DFT results

crystal & system & theory & remark & stable net charge throughout the forbidden gap of the 4H polytype of SiC [e] \\
\hline
C dangling bond (backed by three Si, a C adatom on the hollow site) with added H near the interface of SiO2 on the polar faces of 4H-SiC (model 3) & 0.4 Å inside the amorphous SiO₂ layer from interface 1, which it forms with the Si face ((0001)) of 4H-SiC & HISS & one site in one model; shallow levels aren't counted; a lower structure may be missing & 0.00 \\